Calculated properties

According to r2SCAN on r2SCAN+rVV10 geometries, intact adsorbed HCOOH on chlorinated monoclinic HfO2(-111), with 2.3 terminal Cl and 6.9 bridging Cl per nm² (coverage 0.76 per nm²) has a vacuum-level shift upon adsorption (vs. the adsorbate-free surface) of -0.52 eV.
At the r2SCAN on r2SCAN+rVV10 geometries level, the adsorbed product of the step O-H* + O-SiH(NMe2)2* → (O)2SiH(NMe2)* + HNMe2 (earlier: SiH(NMe2)3 binds at O-H and loses NMe2 as HNMe2) on hydroxylated (0001) surface of α-Al₂O₃ with a bridging OH density of 15.3 nm⁻² (at a coverage of 0.73/nm²) (remark: the product may have lower forms) shows a vacuum-level shift upon adsorption (vs. the adsorbate-free surface) of 0.24 eV.
At the r2SCAN on r2SCAN+rVV10 geometries level, intact adsorbed HNMe2 on bare Ge(100) in the p(2×2) buckled-dimer reconstruction (at a coverage of 0.78/nm²) shows a vacuum-level shift upon adsorption (vs. the adsorbate-free surface) of -0.84 eV.
According to r2SCAN on r2SCAN+rVV10 geometries, the adsorbed product of the step O-AlMe2* + H2O → O-AlMe(OH)* + CH4 (earlier: AlMe3 monomer binds at O-H and loses Me as CH4) on hydroxylated hexagonal La₂O₃(0001) (10.0 OH/nm²) (at a coverage of 0.83/nm²) (remark: one of several forms of this termination; the surface is metastable, as it has a lower form; the product may have lower forms) has a vacuum-level shift upon adsorption (vs. the adsorbate-free surface) of 0.35 eV.
At the r2SCAN on r2SCAN+rVV10 geometries level, reacted SiH3(NMe2) (split into C2H8NSi (on N and Si) and H (on Si)) on clean β-Si₃N₄(0001) surface (at a coverage of 0.67/nm²) (remark: the surface is metastable, as it has a lower form; other products may be lower) shows a vacuum-level shift upon adsorption (vs. the adsorbate-free surface) of -0.97 eV.
According to r2SCAN on r2SCAN+rVV10 geometries, the adsorbed product of the step O-Hf(NEt2)3* + H2S → O-Hf(NEt2)2(SH)* + HNEt2 (earlier: Hf(NEt2)4 binds at O-H and loses NEt2 as HNEt2) on low-cristobalite SiO₂ (101) facet terminated by single silanols at 4.9/nm² (at a coverage of 0.61/nm²) (remark: the product may have lower forms) has a vacuum-level shift upon adsorption (vs. the adsorbate-free surface) of -0.19 eV.